{"compound": "Zr2TiO6 (zirconium titanium oxide)", "space_group": "P4_2/mnm, no. 136", "system": "(101) face, 8.5 Å thin film", "method": "HISS", "remark": "doubtful: it includes the strain energy of another functional's geometry", "surface energy [J/m2]": 1.3}
{"compound": "Ca5Zn4Ge (calcium zinc germanide)", "system": "(110)-oriented film, ca. 10 Å thick, in the ordered crystal's own setting, outermost Ca sites occupied by Sr", "method": "HSE", "theoretical E_g [eV]": 0.0}
{"compound": "Mn2Rh3Si (manganese rhodium silicide)", "space_group": "Cmmm, no. 65", "system": "(010) face, 6.3 Å thin film", "method": "r²SCAN", "net spin moment [μB/atom]": 1.5}
{"compound": "MgCo2B2", "space_group": "I4/mmm", "system": "Li substituting for Mg, 1 in 5", "method": "GAM", "substitution energy E_sub [eV]": 0.7}
{"compound": "Cs5AgBr4", "space_group": "I4/mmm", "system": "(110) surface, 14.5 Å film", "method": "r²SCAN", "conduction band minimum below the vacuum level [eV]": 1.5}
{"compound": "MgB", "space_group": "R-3m", "system": "(11-20) surface, 6.2 Å film", "method": "HISS", "remark": "doubtful", "mean density of states in a window of roughly ±0.2 eV centred on E_F [states/eV per atom]": 0.235}
{"compound": "Co-Ni-Pd compound Co12NiPd3", "space_group": "P-6m2, no. 187", "method": "GGA-PBEsol", "theoretical E_g [eV]": 0.0}
{"compound": "Cl5Fr2OTa", "space_group": "I4mm, no. 107", "method": "HSE", "lattice parameter along the a axis [Å]": 7.309, "cell length c [Å]": 11.22, "mass per unit volume [g/cc]": 4.544, "mean NN distance [Å]": 2.566, "closest atom–atom distance [Å]": 1.730}
{"compound": "Ti8InPbSn2", "space_group": "Imm2", "method": "r²SCAN-L", "remark": "doubtful: it includes the strain energy of another functional's geometry", "formation energy per atom [eV atom⁻¹]": -0.2}
{"compound": "C15 Co2Nb", "space_group": "Fd-3m, no. 227", "system": "antimony replacing cobalt, x_Sb = 25%", "method": "r²SCAN", "mean density of states in a window of roughly ±0.4 eV centred on E_F [states/eV per atom]": 1.182}
{"compound": "NaSrAs (sodium strontium arsenide)", "space_group": "F-43m, no. 216", "method": "DD-RSH-CAM", "theoretical widest DOS gap near the Fermi level E_F [eV]": 2.352, "theoretical energy gap between occupied and unoccupied states [eV]": 2.352}
{"compound": "Sr-Ru-Ir-Ga compound SrRuIrGa2", "space_group": "I-4m2, no. 119", "system": "neutral iridium antisite on the gallium site, vs. pure elements, 25 atoms/cell", "method": "GGA-PBEsol", "E_form [eV]": 1.5}